a mean-field microkinetic model on r2SCAN+rVV10//rev-vdW-DF2 (worse than guessing on published processes) predicts that thermal ALD of CuAl on Al/Cu-terminated η2-CuAl(001) (axes b < c < a) from Cu(dmap)2, then Al(CH3)3 (doses: 10 Pa for 2 s then 100 Pa for 10 s, with 5 s purges, dmap: 1-dimethylamino-2-propoxide) (remark: this model missed its lab check; growth from the precursor alone may be false; the precursor already loosens a ligand as it lands; the model has no sink for the precursor's carbon, so any that stays limits growth; saturation is unsure, as dense layers rebuild the surface; unlimited, CVD-like growth from an endless supply of gas, off the film's composition, with solid C favoured) has a net Al growth per cycle (300 °C) of 5.0 atoms/nm² and a net Cu growth per cycle (300 °C) of 8.1 atoms/nm². r2SCAN with semicore states predicts that an O atom (bonded to 1 In, 1 Ga and 2 Zn at 1.98 to 2.28 Å) in a-InGaZnO (In:Ga:Zn = 2:1:3) (defect-free, quenched sample 6) (remark: such values missed their lab check; a learned potential made the glass) has a quadrupole coupling C_Q of ¹⁷O of 2.16 MHz.